r²SCAN gives Ba2ScIrO6 [No. 225] a plasma energy of 1.93 eV, a v_F,rms of 2.55 ×10⁵ m/s, a bulk resistivity × electron mean free path of 36.3 ×10⁻¹⁶ Ω m² and a degree of transport spin polarisation of -100 %. r2SCAN+U predicts that LaCrO4 (lanthanum chromate(V)) [No. 141] has a stiffness matrix element C11 of 196 GPa, a stiffness matrix element C12 of 29.1 GPa, a stiffness matrix element C13 of 79.0 GPa, a stiffness matrix element C33 of 307 GPa, a stiffness matrix element C44 of 34.4 GPa and a stiffness matrix element C66 of 5.9 GPa.